First-principles data

| formula | case | theory | remark | ΔE relative to the wurtzite film [meV per formula unit] |
|---|---|---|---|---|
| Al0.75Sc0.25N, layered hexagonal, buckling suppressed by constraint, La dopant on 16.7% of cation sites | ε_xx = ε_yy = +1% referred to the wurtzite phase's (0001) plane, one SQS realization, Al28Sc12La8N48 | r²SCAN | not checked against measurements | 266.5 |